Simulation summary

Crystal & System & Functional & Remark & Result \\
\hline
amorphous mixed oxide of indium, gallium and zinc in the atomic proportions 1:3:6 & Ga atom (with a share of the trapped electrons; neighbours O at 1.91, 1.93 and 1.96 Å; nearest metal Zn at 2.55 Å; 1.65 Å from the defect) at an O vacancy with one H 2.5 Å away (charge -1; as H on metal; the missing O was bonded to 1 Ga and 2 Zn; the metals nearest to the vacant site are Zn at 1.3 Å, Ga at 1.7 Å, Ga at 2.8 Å, Zn at 2.9 Å and Zn at 3.4 Å) & LAK ΔSCF on r²SCAN geometries & not checked against measurements; a learned potential made the glass; metals trap two of the electrons, and in HSE06 such forms are almost never as stable as charge +1; without the cell's charged background, about 0.2 eV higher per unit of positive charge & Ga 2p core-level binding energy shift relative to the Ga average in the defect-free film -0.48 eV \\
zinc-blende GaAs & Bi incorporated on the Ga sublattice (BiGa), charge +2, atom: Ga with 4 As at 2.44 to 2.48 Å, 4.1 Å from the defect & PBEsol ΔSCF on r²SCAN geometries & such values missed their lab check, which had only other elements; one k-point can split like atoms by about 0.3 eV & Ga 2p core-level shift relative to the perfect crystal 0.47 eV \\
amorphous mixed oxide of indium, gallium and zinc in the atomic proportions 3:2:1 & Ga atom (with a share of the trapped electrons; neighbours O at 1.84, 1.91 and 1.96 Å; nearest metal Ga at 2.54 Å; 3.81 Å from the defect) at an O vacancy holding one H (charge -1; as H on metal; the missing O was bonded to 2 In and 2 Ga; nearest metals Ga at 1.7 Å, Ga at 1.9 Å, In at 2.9 Å, In at 3.4 Å and In at 3.4 Å) & r²SCAN ΔSCF & not checked against measurements; a learned potential made the glass; it may ionize in a larger cell; metals trap two of the electrons, and in HSE06 such forms are almost never as stable as charge +1; includes a lasting rearrangement of the glass; without the cell's charged background, about 0.2 eV higher per unit of positive charge & Ga 2p core-level binding energy shift relative to the Ga average in the defect-free film -0.45 eV \\
amorphous Ga2O3 (a-Ga2O3) & Ga atom (with a share of the trapped electrons; neighbours O at 1.81, 1.85, 1.87 and 1.94 Å; nearest metal Ga at 2.77 Å; 3.61 Å from the defect) at an O vacancy (charge 0; the missing O was bonded to 3 Ga; nearest metals Ga at 2.1 Å, Ga at 2.1 Å, Ga at 2.3 Å, Ga at 3.0 Å and Ga at 3.2 Å) & LAK ΔSCF on r²SCAN geometries & not checked against measurements; a learned potential made the glass & Ga 2p core-level binding energy shift relative to the Ga average in the defect-free film -0.62 eV \\